First-principles data

BaSc2O2 (space group I4/mmm, tetragonal)
functional: BLYP
remark: without LO-TO splitting
ω_max(Γ): 511 cm^-1

ordered Ta0.5Nb0.5AsO5 (space group Amm2, orthorhombic), at the lattice parameters of TaNbV2O10
functional: DFT-r2SCAN
remark: without LO-TO splitting
ω_max(Γ): 973 cm^-1

KZrPO5 (space group C2/c)
functional: r2SCAN+D3(BJ)-ATM
theoretical Eg^dir: 4.423 eV

Rb5CuSbAs (space group R3m)
functional: optPBE-vdW
mean atomic volume: 38.1 Å^3/atom

Sn2Pt2S6TeSe (space group Cm)
functional: r2SCAN+D3(BJ)
E_f: -0.52 eV atom⁻¹

TiWN (space group P31m, trigonal)
functional: MACE-MPA-0 (machine-learned potential)
bulk modulus B: 219 GPa

AuInSn (space group P4/nmm, tetragonal)
functional: r2SCAN+SOC
E_f: -0.07 eV atom⁻¹

ordered GaAs0.25Sb0.75 (space group I-42m, tetragonal)
functional: DFT-PBEsol
lowest optical phonon frequency at Γ (imaginary shown as negative): 55.22 cm^-1

LaRu2In2B (space group P4/mmm, tetragonal)
functional: DFT-HSE06
C33: 212.5 GPa
C44: 76.09 GPa
Poisson's ratio νH in the Hill approximation: 0.225
polycrystalline longitudinal sound velocity: 5.403 km/s
transverse wave speed cT in a polycrystalline solid: 3.219 km/s
Debye temperature (elastic): 400.9 K

InB3P3Sb (space group P3m1)
functional: DFT-r2SCAN
density of states within about 0.2 eV of the Fermi energy: 0.158 states/eV per atom

CsTlI2 (space group R3m, rhombohedral)
functional: DFT-r2SCAN
mean atomic volume: 50.7 Å^3/atom

BaPdLiGa (space group R3m, rhombohedral)
functional: DFT-r2SCAN
lowest optical phonon frequency at Γ (imaginary shown as negative): 39.65 cm^-1